Calculated properties

Compound & Functional & Remark & Result \\
\hline
body-centered cubic Li(100)/orthorhombic NiSi(011), coincidence cell 3 & r2SCAN+rVV10 & - & work of separation 2.42 J/m²; shortest distance across 2.42 Å; contact potential -1.78 eV \\
D03-ordered Fe3Al(100)/cubic TmMg(100) & r2SCAN+rVV10 & - & work of separation 3.22 J/m²; shortest distance across 2.59 Å; contact potential 0.820 eV \\
hexagonal Tb(10-11)/SiO2(001) [I-42d], coincidence cell 2 & r2SCAN+rVV10 & - & shortest distance across 2.22 Å; interface dipole -2.18 eV \\
α-Al(111)/hexagonal Nb5N6(0001) & r2SCAN+rVV10 & - & work of separation 1.93 J/m²; shortest distance across 2.75 Å; contact potential 0.690 eV \\
interface of ZnxCd1−xSe (x = 0.375) with CdxMg1−xS (x = 0.875), (001) orientation, at the in-plane lattice constant of Zn0.625Cd0.375Se & HSE06 + spin-orbit coupling & - & electron barrier from the first layer into the second 0.0251 eV; hole barrier from the first layer into the second 0.720 eV; calculated first layer's gap 1.60 eV; calculated second layer's gap 2.35 eV \\
vertical ZrNI/GaS heterostructure of monolayers & r2SCAN+rVV10 with HSE06 band edges & - & electron barrier from the lower sheet into the upper -0.688 eV \\
rhombohedral NaScO2(10-14)/cubic Si(110) heterojunction & r2SCAN+rVV10 with HSE06 band edges & - & valence offset (film less substrate) -3.35 eV; conduction offset (film less substrate) 1.32 eV \\
matlockite-type PbBrF(001)/cubic ScPdSb(100) heterojunction & r2SCAN+rVV10 with HSE06 band edges & - & valence offset (film less substrate) -3.54 eV; conduction offset (film less substrate) -0.683 eV \\
I-42d MgGeP2(100) on P63mc ZnO(11-20) & r2SCAN+rVV10 with HSE06 band edges & - & valence offset (film less substrate) 1.65 eV; conduction offset (film less substrate) 1.21 eV \\
ZrNCl monolayer/NbC(100) interface & r2SCAN+rVV10 & - & unrelaxed work of separation 0.614 J/m²; spacing 2.94 Å; work function of the contact 3.68 eV; change of vacuum level on adding the sheet 0.987 eV \\
Fm-3m Cu(111) on Pm-3m Na3OCl(100), fit 3 & r2SCAN+rVV10 & - & shortest distance across 2.05 Å; interface dipole 2.60 eV \\
trigonal SrMg2Sb2(0001)/hexagonal CdS(10-10) heterojunction & r2SCAN+rVV10 with HSE06 band edges & - & valence offset (film less substrate) 1.39 eV; conduction offset (film less substrate) 0.491 eV \\
Ru(0001) on baddeleyite-structured ZrO2(001) & r2SCAN+rVV10 & - & spacing 1.67 Å \\
Fm-3m Ag(111) on P4/nmm Ba2OTe(001) & r2SCAN+rVV10 with HSE06 band edges & this method failed a lab check: a barrier's change between two metals on one substrate & electron barrier 0.653 eV; hole barrier 1.76 eV \\
cubic AuZn(110) on a cubic ZnS(110) substrate & r2SCAN+rVV10 with HSE06 band edges & this method failed a lab check: a barrier's change between two metals on one substrate & electron barrier 1.75 eV; hole barrier 1.66 eV \\
cubic perovskite RbCaF3(110)/orthorhombic Au2O3(010) heterojunction & r2SCAN+rVV10 with HSE06 band edges & - & valence offset (film less substrate) -3.06 eV; conduction offset (film less substrate) 3.16 eV \\
Dy deposited on GaSb(110) & DFT (r2SCAN) & - & interface energy -2.65 J/m² \\
tetragonal Rb2CaH4(001)/C-type Lu2O3(100) heterojunction & r2SCAN+rVV10 with HSE06 band edges & - & valence offset (film less substrate) 0.877 eV; conduction offset (film less substrate) -0.412 eV \\
NiSi deposited on Si(001), with interfacial Al & r2SCAN with HSE06 band edges & this method failed a lab check: a barrier's change on adding atoms & electron barrier 0.561 eV; hole barrier 0.558 eV \\
Ni(001) on AlF3(01−12) & r2SCAN+rVV10 & - & spacing 1.77 Å \\
trigonal CaMg2N2(0001)/cubic InP(100) & r2SCAN+rVV10 & - & work of separation 1.01 J/m²; shortest distance across 2.20 Å; interface dipole -1.75 eV \\
SnSe2 (2L) & r2SCAN+rVV10 & this method failed a lab check: work of separation & work of separation 0.262 J/m² \\
PbFCl-type LaSF & r2SCAN+rVV10 & - & bulk modulus 102 GPa \\
interface of In0.625Al0.375As0.875Sb0.125 with In0.0625Ga0.9375As0.75Sb0.25, (001) orientation, at the in-plane lattice constant of InP & HSE06 + spin-orbit coupling & - & electron barrier from the first layer into the second -0.0770 eV; hole barrier from the first layer into the second -0.237 eV; calculated first layer's gap 0.896 eV; calculated second layer's gap 0.582 eV \\